DFT results

## cubic LiBa2BrO6 (Fm-3m, no. 225)
r²SCAN results
net moment: 0.0 μB/atom

## monoclinic ZrTa2O7 (P2_1/c, no. 14)
r²SCAN results
net moment: 0.0 μB/atom

## hexagonal VPt2Sb3 (P6_3/mmc, no. 194)
r2SCAN+rVV10 results
net moment: 0.0 μB/atom

## monoclinic Ba3Sn3Bi4 (P2_1/m, no. 11)
r²SCAN results
net moment: 0.0 μB/atom

## orthorhombic Na2ZnSn (Cmcm, no. 63)
r²SCAN results
net moment: 0.0 μB/atom

## MgZrSnO4 (C2/m)
r2SCAN+rVV10 results
net moment: 0.0 μB/atom

## VSn (P-1)
r²SCAN results
net moment: 0.0 μB/atom

## Ni7O8 (Fm-3m)
HSE06 results
net moment: 0.0 μB/atom

## GdO (P-3m1)
r²SCAN results
net moment: 0.0 μB/atom

## monoclinic Sr3RuO5 (C2/c, no. 15)
HSE06 results
net moment: 0.0 μB/atom

## monoclinic BiTeS4 (C2/m, no. 12)
r2SCAN+rVV10 results
net moment: 0.0 μB/atom

## SrLa2ZnO5 (P4/mmm)
r²SCAN results
net moment: 0.0 μB/atom

## monoclinic Cu5Al3F24 (P2/m, no. 10)
r2SCAN+U results
remark: the magnetic order is undecided
net moment: 0.1 μB/atom

## triclinic SiTeS4 (P1, no. 1)
r2SCAN+rVV10 results
net moment: 0.0 μB/atom

## triclinic CoMoF7 (P-1, no. 2)
HSE06+D3 results
remark: the magnetic order is undecided
net moment: 0.0 μB/atom

## cubic ZrRuSe (F-43m, no. 216)
r²SCAN results
net moment: 0.0 μB/atom

## cubic Mn3NiC (Pm-3m, no. 221)
r²SCAN results
net moment: 0.0 μB/atom

## orthorhombic Ti9N (Cmmm, no. 65)
r²SCAN results
net moment: 0.0 μB/atom

## tetragonal Ti7Mn8Sn5 (P4/m, no. 83)
r²SCAN results
net moment: 1.0 μB/atom

## tetragonal Fe3Ni2Cu3 (P4mm, no. 99)
r²SCAN results
net moment: 1.3 μB/atom

## TiGeSi (Cmcm)
r²SCAN results
net moment: 0.0 μB/atom

## triclinic NiWSiO6 (P-1, no. 2)
r2SCAN+U results
remark: the magnetic order is undecided
net moment: 0.1 μB/atom

## orthorhombic FeNiSi (Pnma, no. 62)
r²SCAN results
net moment: 0.0 μB/atom

## rhombohedral SrHf2CoP4 (R-3m, no. 166)
r²SCAN results
net moment: 0.0 μB/atom

## Co4RhPt3 (Pmm2)
r²SCAN results
net moment: 1.3 μB/atom

## monoclinic Mg2MoO5 (P2_1/m, no. 11)
r²SCAN results
net moment: 0.0 μB/atom

## Ag2CuO(SeO3) (P21/m)
r2SCAN+rVV10 results
net moment: 0.0 μB/atom

## Pd3C2 (C2/m)
r²SCAN results
remark: the magnetic order is undecided
net moment: 0.1 μB/atom

## Lu2NiGeF2 (P3m1)
HSE06 results
net moment: 0.0 μB/atom

## monoclinic Cr2SeSI2 (P2_1/m, no. 11)
r2SCAN+rVV10 results
remark: the magnetic order is undecided
net moment: 1.0 μB/atom

## triclinic Lu2ZrO5 (P1, no. 1)
r²SCAN results
net moment: 0.0 μB/atom

## rhombohedral VRh3Bi12 (R-3, no. 148)
r2SCAN+rVV10 results
net moment: 0.0 μB/atom